Calculated properties

formula & system & theory & remark & result \\
\hline
Ru(0001) surface with a 1/4 ML p(2×2) oxygen adlayer in hcp hollow sites & surface Ru atom (bonded to O and 9 Ru, and to In of the adsorbate; 1.2 Å below the adsorbate-free surface's top heavy atom; one of 3 alike) beside intact adsorbed InCl3, surface coverage 0.99 nm⁻² & r²SCAN on r²SCAN+rVV10 geometries & partly dissociated, with a bond stretched by over 18%; at best metastable, as a reacted form is lower & Bader charge on Ru in the ground state 0.19 e; Ru Bader charge (core-hole state, incl. hole charge) -0.12 e; spread of the Ru 3d5/2 initial-state shifts across like atoms (highest minus lowest) 0.14 eV \\
clean (110)-oriented RuAl surface & surface Ru atom (bonded to 6 Al and 4 Ru, and to Cl of the adsorbate; 0.1 Å above the adsorbate-free surface's top heavy atom) beside reacted HCl (split into Cl (on Al and Ru) and H (on Ru)), surface coverage 1.00 nm⁻² & r²SCAN on r²SCAN+rVV10 geometries & other products may be lower & Bader charge on Ru in the ground state -1.54 e; Ru Bader charge (core-hole state, incl. hole charge) -1.40 e \\